When ZnS (phase not stated) is measured, the electronic permittivity is 5.13. DFT (r2SCAN) gives 10H-ZnS (#186) a phonon frequency ω of the mode with the highest Raman intensity of 274 cm-1, an area percentage of the strongest Raman peak of 41, an absolute Raman scattering efficiency of the strongest line of 15 ×10⁻⁹ per cm per sr, a total Raman scattering efficiency S of 37 ×10⁻⁹ per cm per sr and a mean ε∞ of 5.42. Experiment gives WS2 (3R, R3m) an electronic permittivity of 19 (in the basal plane, 298 K, derived from reflectance at 0.83 um). r2SCAN+rVV10 and r2SCAN predicts that WS2 (#187) has a phonon frequency ω of the mode with the highest Raman intensity of 356 cm-1, an area percentage of the strongest Raman peak of 55, an absolute Raman scattering efficiency of the strongest line of 1600 ×10⁻⁹ per cm per sr, a total Raman scattering efficiency S of 2800 ×10⁻⁹ per cm per sr and a mean ε∞ of 10.16. DFT (r2SCAN) gives Sr2Al2SiO7 (#4) a phonon frequency ω of the mode with the highest Raman intensity of 590 cm-1, an area percentage of the strongest Raman peak of 21, an absolute Raman scattering efficiency of the strongest line of 14 ×10⁻⁹ per cm per sr, a total Raman scattering efficiency S of 67 ×10⁻⁹ per cm per sr and a mean ε∞ of 2.79. DFT (r2SCAN) gives LaYO2(CN2) (#156) a phonon frequency ω of the mode with the highest Raman intensity of 211 cm-1, an area percentage of the strongest Raman peak of 36, an absolute Raman scattering efficiency of the strongest line of 320 ×10⁻⁹ per cm per sr, a total Raman scattering efficiency S of 900 ×10⁻⁹ per cm per sr and a mean ε∞ of 3.90.